formula  space group  system  functional  remark  result
monoclinic NiCu₂Sn₄  C2/m  -  r2SCAN meta-GGA  -  E_form -0.02 eV/atom
rhombohedral Ca₄Pt₃TiO₁₂  R-3  -  r2SCAN meta-GGA  -  magnetic moment per atom 0.00 μB per atom
trigonal Co₈O₉  P3m1  -  r2SCAN+U  -  E_form -1.10 eV/atom
YCu3O6  C2/m  (001) surface  r2SCAN+U+rVV10  -  surface energy per unit area 0.59 J m-2
monoclinic LuTe₃  P2₁/m  -  r2SCAN+D4  -  density 6.90 g/cm³; energy relative to competing phases 122 meV per atom; density of states at the Fermi energy 0.31 per eV per atom
NaAlGeTe4  I-4  -  r2SCAN+rVV10  -  average volume per atom 34.5 Å^3/atom
B2TeO6  R-3  -  r2SCAN+rVV10  -  electron self-trapping energy 0.77 eV; electron polaron level depth (E_CBM − ε_pol) 2.02 eV; electron self-trapping energy at a metal or metalloid site 0.77 eV
Cu4Be3Sn  P4/nmm  -  r2SCAN+rVV10  -  compression modulus 100 GPa
monoclinic MnIn₁₄GeTe₈Se₁₆  Cm  -  r2SCAN+rVV10  the magnetic order is undecided  site magnetic moment (max.) 4.26 Bohr magnetons
monoclinic Sr₄RhSn₂O₁₀  P2₁/c  -  r2SCAN meta-GGA  the magnetic order is undecided  site magnetic moment (max.) 0.52 Bohr magnetons; saturation magnetic polarisation J_s 0.05 T; min(E_non-FM) − E_FM 0.0 meV per magnetic atom
rhombohedral Ag₂Hg₄Ni₃F₃₀  R-3  -  r2SCAN with spin-orbit coupling  -  valence-band-edge spin splitting calculated with r²SCAN 0.000 meV; r2SCAN k-linear spin-splitting coefficient at the VBM 0.00 eV Å; Rashba contribution to the spin texture at the valence band edge (r2SCAN) 0.00 %; r2SCAN spin splitting at the conduction band minimum 0.000 meV; linear spin-splitting coefficient at the conduction band minimum (r2SCAN) 0.00 eV Å
Fe9Sn7  R-3m  interstitial H  r2SCAN meta-GGA  -  change in total magnetic moment of the cell on adding one H atom -0.36 Bohr magnetons; decrease in total magnetic moment on adding one H atom 0.36 Bohr magnetons